{"compound": "dhcp Al", "space_group": "P6_3/mmc, #194", "system": "v_Al[0] (site 1 of 2), 36-atom cell, from the pure elements", "method": "r2SCAN meta-GGA", "remark": "doubtful", "defect formation energy [eV]": 0.82}
{"compound": "Ga2AlPAs2", "space_group": "Pm", "system": "neutral As-on-P antisite (next to 3 Al and 1 Ga), 24-atom cell, from the pure elements", "method": "SevenNet-l3i5 (machine-learned potential)", "defect formation energy [eV]": 0.26}
{"compound": "VPtSi (vanadium platinum silicide)", "system": "(110) film, about 8 Å thick (on the ordered crystal's own axes)", "method": "RPBE", "density of states within about 0.2 eV of the Fermi level [states/eV per atom]": 0.704, "spin polarisation near the Fermi level [%]": 36.52, "largest spin moment on one atom [μB]": 1.700}
{"compound": "L12 Ni3Pt", "space_group": "Pm-3m", "system": "neutral C interstitial, 32-atom cell", "method": "DFT (PBE)", "largest shift of a host atom [Å]": 0.055}
{"compound": "Al2B2As3Sb", "space_group": "Cm", "system": "(010) surface, 3.7 Å film", "method": "DFT (PBEsol)", "electron affinity [eV]": 4.02}
{"compound": "hexagonal Y4Sb2S3", "space_group": "P-6m2, #187", "system": "Ge_Sb (site 1 of 2), 16.7% Ge", "method": "DFT (PBE)", "remark": "doubtful", "net spin moment of the cell [μB]": 0.258, "largest spin moment on one atom [μB]": 0.137}
{"compound": "tetragonal ScSnSe2I (100)", "space_group": "I-4m2, #119", "system": "4.5 Å film", "method": "BLYP", "electron affinity [eV]": 3.76}
{"compound": "Na2HF", "space_group": "P4/mmm", "system": "(110) surface, 7.0 Å film", "method": "DFT (PBEsol)", "ionization potential [eV]": 4.45}
{"compound": "NaI", "space_group": "Fm-3m", "system": "(110) surface, 4.5 Å film", "method": "PET-OMat-S (machine-learned potential)", "surface energy [J/m²]": 0.14}
{"compound": "Ba2AlTaO6", "space_group": "Fm-3m", "method": "DFT (PBEsol)", "static permittivity": 22.8}
{"compound": "trigonal Ge3N4", "space_group": "P31c, #159", "system": "C_N (site 3 of 4), 1 in 16", "method": "DFT-LDA", "remark": "doubtful: it includes the strain energy of another functional's geometry", "substitution energy [eV]": 3.03}
{"compound": "Si2GeC", "space_group": "P-4m2", "method": "PW91", "density of states within about 0.4 eV of the Fermi level [states/eV per atom]": 0.180}
{"compound": "rhombohedral MnBi2P2I2", "space_group": "R-3m, #166", "system": "sheet, 2 layers", "method": "DFT-LDA", "remark": "doubtful", "density of states within about 0.2 eV of the Fermi level [states/eV per atom]": 0.187, "spin polarisation near the Fermi level [%]": -15.67}
{"compound": "Pb2Si2Ge3C", "space_group": "Fmm2", "method": "MACE-MPA-0 (machine-learned potential)", "remark": "doubtful: the cell and its end members may not have kept one structure", "energy of mixing from PbSiGe2 and PbSiC2 in the P-4m2 structure [meV/atom]": 36.26}
{"compound": "Zn2SSe", "space_group": "R3m", "system": "(11-20) surface, 7.9 Å film", "method": "optB88-vdW", "remark": "doubtful: it includes the strain energy of another functional's geometry", "surface energy [J/m²]": 0.53}
{"compound": "HfTaSe4", "space_group": "P2/m", "system": "sheet, 1 layer", "method": "rev-vdW-DF2", "work function [eV]": 4.91}
{"compound": "rhombohedral ZrNbBSi (11-20)", "space_group": "R3m, #160", "system": "3.4 Å film", "method": "WC", "remark": "doubtful: it includes the strain energy of another functional's geometry", "surface energy [J/m²]": 2.37}
{"compound": "ZrTiN2", "space_group": "R-3m", "system": "(10-10) surface, 3.6 Å film", "method": "DFT-LDA", "remark": "doubtful: it includes the strain energy of another functional's geometry", "surface energy [J/m²]": 3.19}
{"compound": "anatase-type ZrO2 (110)", "system": "4.2 Å film", "method": "HSE06@PBE", "calculated band gap [eV]": 4.77, "measured": "ZrO2 (phase not stated): band gap 5.8 eV (gate oxide)"}
{"compound": "fluorite-type CoSi2", "method": "r2SCAN meta-GGA", "density of states within about 0.4 eV of the Fermi level [states/eV per atom]": 0.342}
{"compound": "rhombohedral ordered Cd0.5Hg0.5Se0.5Te0.5 (11-20)", "space_group": "R3m, #160", "system": "6.8 Å film", "method": "PW91", "ionization potential [eV]": 5.18}
{"compound": "InGaS2", "space_group": "R3m", "system": "sheet, 2 layers", "method": "PBE+D3(BJ)", "cleavage energy [J/m²]": 0.31}
{"compound": "orthorhombic ZrTa2Si6 (zirconium tantalum silicide)", "space_group": "C222, #21", "system": "v_Si[0] (10-fold site), 36-atom cell, from the pure elements", "method": "PET-OMat-S (machine-learned potential)", "defect formation energy [eV]": 1.92}
{"compound": "Au (111)", "system": "14.2 Å film", "method": "DFT (PBE)", "density of states within about 0.2 eV of the Fermi level [states/eV per atom]": 0.292}
{"compound": "orthorhombic TiSi (titanium silicide)", "space_group": "Cmmm, #65", "system": "(100) facet, 5.5 Å film", "method": "WC", "density of states within about 0.2 eV of the Fermi level [states/eV per atom]": 0.897}
{"compound": "Ta2WS6 (tantalum tungsten sulfide)", "system": "sheet", "method": "PET-MAD-S 1.6 (machine-learned potential)", "energy of formation [eV per atom]": -1.12}
{"compound": "cassiterite (SnO2)", "system": "v_O[0], under +3% of biaxial strain in the (001) plane, 24-atom cell, O-rich", "method": "DFT (PBE)", "remark": "doubtful: it includes the strain energy of another functional's geometry", "defect formation energy [eV]": 3.46}
{"compound": "orthorhombic In3Ga3PAs5", "space_group": "Pmm2, #25", "method": "PBEsol+D3", "energy of formation [eV per atom]": -0.25}
{"compound": "orthorhombic InBF4", "space_group": "Pnma, #62", "system": "Se_F (site 3 of 3), 1 in 16", "method": "r2SCAN meta-GGA", "remark": "doubtful", "net spin moment of the cell [μB]": 0.500, "largest spin moment on one atom [μB]": 0.186}
{"compound": "orthorhombic Ta2VC3 (tantalum vanadium carbide)", "space_group": "Immm, #71", "system": "(001) facet, 13.7 Å film", "method": "DFT-LDA", "calculated band gap [eV]": 0.00}
{"compound": "TaW2MoN4", "space_group": "Amm2", "method": "PET-OMat-S (machine-learned potential)", "shear modulus (Hill average) [GPa]": 160.9, "Young's modulus (Hill average) [GPa]": 420.1, "Poisson's ratio (Hill average)": 0.305}
{"compound": "TiGe2 (titanium germanide)", "system": "(001) film, about 11 Å thick", "method": "DFT-LDA", "work function [eV]": 4.16}